| compound | space group | system | functional | remark | result | experiment |
|---|---|---|---|---|---|---|
| GeS₂ | Fdd2 | Mg substituting for Ge (site 1 of 2), substituted fraction x = 1/12 | r2SCAN meta-GGA | - | length of lattice vector a 11.73 Å; b-axis lattice constant 23.17 Å; c lattice constant 7.107 Å; average distance from the dopant site to its 4 nearest neighbors 2.442 Å | - |
| NpSi | Cmcm | (001) surface, 13.6 Å film | DFT (PBEsol) | - | WF 4.22 eV | - |
| MgCd2Se2Te | Cmc21 | - | r2SCAN meta-GGA | - | average volume per atom 29.9 Å^3/atom | - |
| Fe₄CoSi | - | (101) thin film, slab thickness of about 11 Å, surface indexed in the ordered cell | r2SCAN meta-GGA | - | WF 4.05 eV | - |
| BaCuAs | I4₁md | (1 1 0) surface plane, film 6.2 angstroms in thickness | HISS | doubtful: it includes the strain energy of another functional's geometry | surface energy 0.57 J m⁻² | - |
| TaW₂Mo₄ | Cm | - | DFT (PBEsol) | - | ΔEf -0.08 eV atom⁻¹ | - |
| LaAlSi₂ | P3̄m1 | (112̄0) surface plane, film 8.3 angstroms in thickness | DFT (PBEsol) | - | WF 3.60 eV | - |
| Pt₃Ag₇ | - | (110) thin film, film thickness ~9 Å, {111}-oriented with respect to the parent cubic axes, Au in place of the outermost Ag | r2SCAN meta-GGA | - | WF 5.28 eV | - |
| Pd₄AuZn₅ | P4/mmm | (1 1 0) surface plane, film 4.1 angstroms in thickness | optB88-vdW | - | electronic density of states near the Fermi level (within about 0.2 eV) 0.397 states/eV per atom | - |
| LuCo3B2 | P6/mmm | - | r2SCAN meta-GGA | - | length of lattice vector a 4.930 Å; c lattice constant 2.962 Å | a = 4.959, c = 3.035 Å (298 K) |
| YScAs | P4/nmm | (1 0 0) surface plane, film 8.1 angstroms in thickness | r2SCAN meta-GGA | - | mean nearest-neighbour (NN) spacing 2.848 Å; slab thickness between the outermost nuclei 6.630 Å; minimum distance between any two atoms 2.775 Å | - |
| Cs₂PbF₂Cl₂ | I4/mmm | (1 0 0) surface plane, film 9.7 angstroms in thickness | DFT-LDA | - | E_vac − E_CBM 1.97 eV | - |